BaDyCuTe₃ (0 0 1) surface in No. 63, terminated by half a layer of BaCuTe over Te, from the bulk band edges by HSE06 (remark: 4f levels left out) → electron affinity 3.5 eV
Nb₇B₆C₃ (0 0 1) surface in No. 65, terminated by Nb₂B₆C over Nb₅C₂ and, on the other side, terminated by Nb₅C₂ over Nb₂B₆C by r2SCAN → surface energy averaged over both terminations 3.49 J/m2, tensile surface stress averaged over both faces and all in-plane directions 1.5 N/m